Calculated properties

Crystal & Case & Theory & Average DOS within approximately ±0.2 eV of the Fermi level [states/eV per atom] \\
\hline
BaCaZn & (110)-cut slab, approx. thickness 11 Å, La instead of the outermost Ba & HSE06 & 0.836 \\